Calculated properties

At the PBE level, Hf substituting for Ta in CrTaO4 [Cmmm] (1 in 4) shows a net spin magnetic moment per cell of 11 μ_B and a maximum local spin moment of 2.643 μ_B.

According to rev-vdW-DF2, a (001)-oriented K1 Sb1 Se2 surface [P2/c, #13] (12.5 Å thick film) has a CBM depth below vacuum of 3.92 eV.

At the MACE-MPA-0 (machine-learned potential) level, the (110) surface of CoNiB [Fmmm] (7.2 Å film) shows a surface energy of 2.86 J/m^2.

At the r2SCAN level, ZnSnSb2 (zinc tin antimonide) [I-42d, #122] shows an atomic volume of 31.6 Å³ per atom.

At the PBE level, a (110)-oriented rock-salt holmium monosulfide surface (3.9 Å thick film) shows a WF of 2.40 eV.

At the PW91 level, a (11-20)-oriented Al4 Au1 Pd1 surface [R-3m, #166] (4.2 Å thick film) shows a density of states within about 0.2 eV of the Fermi energy of 0.628 states/eV per atom.

According to PBEsol, a neutral lead vacancy defect (site 2 of 2) in Pb4 Sn1 Te5 [C2/m, #12] (30-atom supercell, referenced to the pure elements) (remark: doubtful) has an energy of formation of 1.36 eV.

According to MACE-MPA-0 (machine-learned potential), Cs2 Ni1 O2 [I4/mmm, #139] has an atomic volume of 27.5 Å³ per atom.

According to r2SCAN, a cadmium substitutional on rhenium in B20 rhenium monosilicide (on 1 of 16 sublattice sites) has a density of states within about 0.4 eV of the Fermi energy of 0.560 states/eV per atom.

According to MACE-MPA-0+D3(BJ) (machine-learned potential), Ga1 In2 S1 Se2 [Cm, #8] has a lowest Γ-point phonon frequency excluding acoustic modes (imaginary reported as negative) of 46.72 1/cm.

At the PBE level, a carbon substitutional on nitrogen (next to 3 Al and 3 Y) in Al1 N4 Sc1 Y2 [R-3m, #166] (on 1 of 16 sublattice sites) shows an a of 3.302 Å, a lattice parameter c of 31.67 Å, a mean dopant-site bond length (CN = 6) of 2.336 Å and a lattice volume change on a per-atom basis of 0.865 %.

At the RPBE level, ilmenite-type zinc metasilicate [R-3, #148] shows a calculated electronic band gap of 3.73 eV.

According to PBE+D3, neutral interstitial boron in B4 N1 P3 [Pmm2, #25] (32-site supercell) (remark: doubtful) has a net spin magnetic moment per cell of 0.981 μ_B.

According to RPBE, a neutral Te vacancy (3-fold site) in a sheet of Sb2Te3 (under -2% of biaxial strain in its plane, 45-atom cell, Sb-rich) (remark: doubtful: it includes the strain energy of another functional's geometry) has an energy of formation of 0.92 eV.

At the PBE level, Co2 Ni1 Ru1 Si8 [P2/m, #10] shows an a of 6.701 Å, a lattice parameter b of 3.831 Å, a lattice parameter c of 6.715 Å, a ρ of 5.147 g/cc, an average nearest-neighbor distance of 2.327 Å and a cell angle beta (conventional cell) of 109.9 °.

At the PET-OMat-S (machine-learned potential) level, In3 Ni1 Pd1 [P3m1, #156] shows a B_0 of 89 GPa.